DFT results

| formula | space group | system | expt. | functional | remark | result |
|---|---|---|---|---|---|---|
| C5NbTa2Ti2 | R3m | at 4.5 GPa | - | PET-OMat-S (machine-learned potential) | - | volume 10.7 Å³/atom |
| InGaSbAs | I212121 | - | - | DFT-PBEsol | - | mass per unit volume 5.608 g/cc; mean nearest-neighbour distance 2.567 Å; unit-cell parameter a 6.078 Å; cell parameter along the b axis 6.086 Å; lattice parameter c 12.21 Å; mean bond length between the Sb site and its 4 nearest neighbours 2.723 Å |
| AlGaSe2Te | R3m | - | - | DFT (LDA) | - | electronic density of states at the Fermi level N(EF) 0.262 states/eV per atom |
| PtSn4 | Ccce | -1.5% biaxial strain in the (001) plane | - | AM05 | - | electronic density of states near the Fermi level (within about 0.2 eV) 0.285 states/eV per atom; strain energy per atom 5.182 meV per atom; average in-plane stress (tensile positive) -2.477 GPa |
| CdO2Sn | P4/nmm | - | - | rev-vdW-DF2 | - | electron effective mass 0.55 m_0 |
| GaN6Sc5 | C2/m | on the lattice of Sc5InN6 | - | RPBE | - | calculated min. direct gap 0.840 eV |
| HfMo2ReS8 | P3m1 | - | - | PBE+D3(BJ) | - | net spin moment 0.04 Bohr magnetons per atom |
| hexagonal Rb3Sb | - | - | - | MACE-MPA-0 (machine-learned potential) | without LO-TO splitting | top zone-centre optical mode 85 cm⁻¹ |
| MoS4W | - | two-dimensional crystal, +0.75% uniaxial strain in its plane, at right angles to a shortest lattice vector | - | revPBE+SOC | - | ionization energy 5.63 eV |
| C2Co6MgTi | P4/mmm | +2% uniaxial strain along [100], other dimensions held | - | MACE-MPA-0 (machine-learned potential) | - | strain energy per atom 4.490 meV per atom; uniaxial stress (tension positive) 6.630 GPa |
| MnFe2Pt | Pmm2 | +3% uniaxial strain along [010], other dimensions held | - | DFT (LDA) | - | net spin moment 2.31 Bohr magnetons per atom |
| AsBiGaIn | P3m1 | - | - | DFT-PBE | - | mass per unit volume 6.156 g/cc; mean nearest-neighbour distance 2.692 Å; unit-cell parameter a 4.425 Å; lattice parameter c 7.450 Å; mean bond length between the Bi site and its 4 nearest neighbours 2.860 Å |
| NbO6Pb2Zr | Fm-3m | +2.4% biaxial strain in the (001) plane | - | PET-MAD-S 1.6 (machine-learned potential) | - | strain energy per atom 17.12 meV per atom; average in-plane stress (tensile positive) 7.837 GPa |
| CN2Ti2V | P3m1 | - | - | PET-OMAD-S (machine-learned potential) | - | volume 9.1 Å³/atom |
| Ge3O8Zr | C222 | - | - | DFT-PBE | - | volume 12.0 Å³/atom |
| CIn3Ni9 | P4/mmm | - | - | MACE-MPA-0 (machine-learned potential) | - | elastic tensor component C44 82.12 GPa; VRH Poisson's ratio 0.310; isotropic aggregate VP 5.230 km s⁻¹; transverse elastic wave velocity in the polycrystal 2.746 km s⁻¹; Debye temperature from elastic wave velocities 393.5 K |
| CdMgS4Zn2 | P3m1 | - | - | DFT-r2SCAN | - | unit-cell parameter a 3.936 Å; lattice parameter c 12.96 Å; mass per unit volume 3.778 g/cc; mean nearest-neighbour distance 2.376 Å; shortest Zn–neighbor distance in the first coordination shell 2.327 Å; longest Zn bond length in the first coordination shell 2.387 Å |
| As2Ga5P3 | R3m | -2.25% biaxial strain in the (0001) plane | - | vdW-DF2 | - | volume 23.2 Å³/atom |
| NiPt | P2 | -0.8% uniaxial strain along [001] | - | MACE-MPA-0 (machine-learned potential) | - | volume 13.5 Å³/atom |
| MoReS8W2 | Pmm2 | -0.75% biaxial strain in the (010) plane | - | GFN1-xTB (tight binding) | doubtful: it relaxed to a cell whose proportions differ from the given one's by over 8% | electronic density of states near the Fermi level (within about 0.4 eV) 0.219 states/eV per atom; strain energy per atom 1.270 meV per atom; average in-plane stress (tensile positive) -1.446 GPa |
| HfPtS4 | C2/m | on the lattice of HfZrS4 | - | PBE+D3(BJ) | - | mean nearest-neighbour distance 2.455 Å; mean bond length between the Pt site and its 6 nearest neighbours 2.434 Å |
| Sr2CoReO6 | I4/m | - | a = 5.566, c = 7.951 Å (rock-salt-ordered double perovskite) | PBE+U | - | unit-cell parameter a 5.631 Å; lattice parameter c 7.998 Å |
| InGa4As2Sb3 | I-4m2 | - | - | PET-OMAD-S+D3(BJ) (machine-learned potential) | - | frequency of the lowest Γ-point optical mode (negative values denote imaginary frequencies) 29.82 cm⁻¹ |
| MoTe2 | - | two-dimensional crystal, +1.6% uniaxial strain in its plane, at right angles to a shortest lattice vector, other dimensions held | - | HSE06@PBE | - | calculated min. direct gap 1.666 eV |
| rutile O2Ti | P4_2/mnm | - | band gap 3.0 eV (rutile) | GW (G₀W₀@PBE) | - | calculated electronic band gap 3.00 eV |
| tetragonal FLaO | P4/nmm | - | - | DFT-PBEsol | without LO-TO splitting | top zone-centre optical mode 506 cm⁻¹ |
| NiCu2Al | R-3m | - | - | PET-OMat-S (machine-learned potential) | - | volume 12.3 Å³/atom |
| PdPtSi2 | Pmc2_1 | -0.75% uniaxial strain along [010] | - | MACE-MPA-0 (machine-learned potential) | - | volume 15.0 Å³/atom |
| Mo2Nb | P-3m1 | +4.5% shear strain between [1-100] and [0001] | - | DFT-PBE | - | electronic density of states near the Fermi level (within about 0.2 eV) 0.561 states/eV per atom; strain energy per atom 11.79 meV per atom; shear stress 5.155 GPa |
| HfO4Ti | P-4m2 | on the lattice of HfZrO4 | HfO4Ti (orthorhombic, Pbcn): optical gap 3.42 eV (film, annealed, indirect allowed transition, XPS Hf:Ti 0.38:0.62, optical absorption) | WC | - | calculated electronic band gap 2.05 eV |
| BrGe2P | - | two-dimensional crystal, +1% biaxial strain in its plane | - | PET-OMAD-S (machine-learned potential) | - | frequency of the lowest Γ-point optical mode (negative values denote imaginary frequencies) 40.34 cm⁻¹ |
| AlInN8Sc6 | Pmmm | - | - | DFT-r2SCAN | doubtful: it includes the strain energy of another functional's geometry | heat of formation -1.77 eV per atom |